{"formula": "rhombohedral ordered TiW0.5Mo0.5C2", "sg": "No. 160", "case": "(11-20) facet, d_slab = 4.6 Å", "xc": "DFT-HSE06", "remark": "doubtful: it includes the strain energy of another functional's geometry", "E_surf [J/m^2]": 3.30}
{"formula": "orthorhombic Ba3Pb5", "sg": "No. 63", "case": "(110) facet, d_slab = 14.0 Å", "xc": "DFT-HSE06", "remark": "doubtful: it includes the strain energy of another functional's geometry", "E_surf [J/m^2]": 0.40}
{"formula": "tetragonal GePd2", "sg": "No. 139", "case": "(101) facet, d_slab = 13.3 Å", "xc": "DFT-r2SCAN", "E_surf [J/m^2]": 0.94}
{"formula": "trigonal Bi2O6Sr", "sg": "No. 162", "case": "(11-20) facet, d_slab = 11.2 Å", "xc": "PET-MAD-S 1.6+D3(BJ) (machine-learned potential)", "E_surf [J/m^2]": 1.23}
{"formula": "trigonal AgPdS4V2", "sg": "No. 164", "case": "(11-20) facet, d_slab = 4.7 Å", "xc": "DFT-HSE06", "remark": "doubtful: it includes the strain energy of another functional's geometry", "E_surf [J/m^2]": 1.00}
{"formula": "tetragonal In2Ir2La", "sg": "No. 139", "case": "(100) facet, d_slab = 6.4 Å", "xc": "DFT-PBEsol", "E_surf [J/m^2]": 1.23}
{"formula": "tetragonal Ca4FeO5", "sg": "No. 87", "case": "(110) facet, d_slab = 10.4 Å", "xc": "DFT-r2SCAN", "E_surf [J/m^2]": 1.10}
{"formula": "Ti2Ni3Si4", "sg": "Cmce", "case": "(110) surface, 9.4 Å film", "xc": "DFT-HSE06", "remark": "doubtful: it includes the strain energy of another functional's geometry", "E_surf [J/m^2]": 2.01}
{"formula": "trigonal AgAl4Cu", "sg": "No. 156", "case": "(11-20) facet, d_slab = 4.2 Å", "xc": "HISS", "remark": "doubtful: it includes the strain energy of another functional's geometry", "E_surf [J/m^2]": 1.06}
{"formula": "V2WFe", "sg": "Fm-3m", "case": "(110) surface, 4.2 Å film", "xc": "DFT-r2SCAN", "remark": "doubtful: a missing or small moment may come from starting with too little spin, or none", "E_surf [J/m^2]": 3.00}
{"formula": "Ta2NbMo5", "sg": "I4/mmm", "case": "(100) surface, 11.2 Å film", "xc": "DFT-HSE06", "remark": "doubtful: it includes the strain energy of another functional's geometry", "E_surf [J/m^2]": 3.10}
{"formula": "cubic Ba6PdSr2", "sg": "No. 225", "case": "(111) facet, d_slab = 7.2 Å", "xc": "DFT-PBEsol", "E_surf [J/m^2]": 0.29}
{"formula": "tetragonal F6LaNaRb2", "sg": "No. 87", "case": "(100) facet, d_slab = 12.7 Å", "xc": "DFT-PBEsol", "E_surf [J/m^2]": 0.43}
{"formula": "monoclinic SnTe4Y2", "sg": "No. 12", "case": "(001) facet, d_slab = 6.8 Å", "xc": "DFT-PBEsol", "E_surf [J/m^2]": 0.94}
{"formula": "rhombohedral silver thioaluminate (AgAlS2)", "sg": "No. 166", "case": "(11-20) facet, d_slab = 12.3 Å", "xc": "DFT-r2SCAN", "E_surf [J/m^2]": 0.53}
{"formula": "Nb5In", "sg": "P4/mmm", "case": "(110) surface, 7.2 Å film", "xc": "HSEsol+SOC", "remark": "doubtful: it includes the strain energy of another functional's geometry", "E_surf [J/m^2]": 2.38}